Calculated properties

compound, symmetry, case, method, result
ordered W0.6Mo0.4C, "Cm, No. 8", -1.5% biaxial strain in the (100) plane, GGA-PBEsol, longest Mo bond length in the first coordination shell 2.207 Å; out-of-plane strain ε_⊥ for the (100) orientation 0.906 %
ordered W0.5Mo0.5O3, "Amm2, No. 38", -2% biaxial strain in the (001) plane, GGA-PBEsol, longest Mo bond length in the first coordination shell 1.861 Å; out-of-plane strain ε_⊥ for the (001) orientation 2.135 %
MoW2Nb, "P2/m, No. 10", +2% biaxial strain in the (001) plane, r²SCAN, longest Mo bond length in the first coordination shell 2.819 Å; out-of-plane strain ε_⊥ for the (001) orientation -1.704 %
Co2Mo2TiSi3, "Cmcm, No. 63", -, GGA-PBE, longest Mo bond length in the first coordination shell 3.161 Å